Calculated properties

PET-OMAD-S (machine-learned potential) gives tetragonal Mg₂ScPd₃ [P4/mmm] a bulk modulus B_0 of 100 GPa.

HISS predicts that monoclinic ordered BaGa₂Te₁.₅Se₂.₅ [Pm] has a Debye temperature Θ_D from the average sound velocity of 187.1 K.

MACE-MPA-0 (machine-learned potential) predicts that trigonal NbTi₂SiC₄ [P3m1] has a V/N of 12.7 Å3/atom.

WC predicts that trigonal Mg₃SSe₂ [P3m1] has a formation energy of -1.34 eV/atom.

WC predicts that rhombohedral InGa₅NP₄As [R3] (remark: doubtful: it includes the strain energy of another functional's geometry) has a formation energy of -0.27 eV/atom.

DFT-PBEsol predicts that monoclinic Fr₃Cs₃H₂F₄ [C2/m] has a lowest ω_opt(Γ) (< 0 if imaginary) of 29.43 1/cm, a one-third of the trace of the high-frequency dielectric tensor of 2.808 and a mean long-wavelength refractive index of 1.676.

hybrid DFT (HSE06) gives LaTi2CoIr [Cmcm] a bulk modulus B_0 of 127 GPa.

hybrid DFT (HSE06) gives SrCaZnN2 [I4mm] a V/N of 17.7 Å3/atom.